Computed values

compound, system, method, remark, result
the reaction CH3CCH* → CH3CC* + H* on Al/Ni-terminated NiAl(110), -, r²SCAN+rVV10//rev-vdW-DF2, the same calculation in rev-vdW-DF2 missed its lab check, activation barrier from the adsorbed reactant 1.31 eV; energy of the transition state relative to the gas-phase reactant -0.98 eV
reaction Ir(acac)* → Ir(CH3C(O)CC(CH3)O)* + H* on Ir(211), acac: acetylacetonate, optB88-vdW//rev-vdW-DF2, the same calculation in rev-vdW-DF2 missed its lab check, activation barrier from the adsorbed reactant 0.80 eV
*N₂H₄ → *NH₂NH + *H over Rh(211), -, optB88-vdW//rev-vdW-DF2, the same calculation in rev-vdW-DF2 missed its lab check, activation barrier from the adsorbed reactant 0.77 eV; energy of the transition state relative to the gas-phase reactant -0.98 eV
the reaction H2O* → OH* + H* on Mo(110) precovered with 10.7 O per nm², 1.12 nm² cell, optB88-vdW//rev-vdW-DF2, the same calculation in rev-vdW-DF2 missed its lab check on clean surfaces' barriers; the layer rearranges into a lower form than its reference; the layer has a lower arrangement that the search missed; counts from the reactant's rearranged layer, activation barrier from the adsorbed reactant 0.83 eV; reverse activation barrier from the separately adsorbed products 1.77 eV
decomposition of adsorbed MoO(NH)(OH)Cl to adsorbed MoO(OH)Cl and NH over the Mo/N-terminated (001) surface of β-Mo₂N, -, rev-vdW-DF2, this method missed its lab check, activation barrier from the adsorbed reactant 1.43 eV
surface reaction SiClF* → SiF* + Cl* on the Si-terminated PtSi(011) surface (axes b < a < c), -, r²SCAN+rVV10//rev-vdW-DF2, the same calculation in rev-vdW-DF2 missed its lab check, activation barrier from the adsorbed reactant 0.50 eV
the reaction AlH(CH3)Cl* → AlHCl* + CH3* on Al-terminated γ-TiAl(110), -, r²SCAN+rVV10//rev-vdW-DF2, the same calculation in rev-vdW-DF2 missed its lab check; the slab's lower magnetic state isn't used, activation barrier from the adsorbed reactant 0.51 eV; energy of the transition state relative to the gas-phase reactant -1.48 eV
surface dissociation step HCO* + * → CH* + O* on Al/Sc-terminated Al₃Sc(111), -, optB88-vdW//rev-vdW-DF2, the same calculation in rev-vdW-DF2 missed its lab check, activation barrier from the adsorbed reactant 0.17 eV
*SiH₂Cl → *SiH₂ + *Cl over Ru(0001), -, r²SCAN+rVV10//rev-vdW-DF2, the same calculation in rev-vdW-DF2 missed its lab check, activation barrier from the adsorbed reactant 0.32 eV
the reaction Co(CH3C(O)CHC(CH2)O)* → Co* + CH3C(O)CHC(CH2)O* on Al/Co-terminated CoAl(110), -, optB88-vdW//rev-vdW-DF2, the same calculation in rev-vdW-DF2 missed its lab check; the saddle has no imaginary mode on a rigid slab; the program warned about an electronic state, activation barrier from the adsorbed reactant 0.51 eV
the reaction CH3NCH2* → CH3NCH* + H* on Si-terminated IrSi(011) (axes b < a < c), -, RPBE//rev-vdW-DF2, -, activation barrier from the adsorbed reactant 0.38 eV; energy of the transition state relative to the gas-phase reactant -0.46 eV
"dissociation step *cyclo[CH(SiH)CHCHCHCH] → *C5H5 + *SiH on TiSi₂(021) (C49 phase, Si-terminated, axes a < c < b)", -, r²SCAN+rVV10//rev-vdW-DF2, the same calculation in rev-vdW-DF2 missed its lab check, activation barrier from the adsorbed reactant 0.68 eV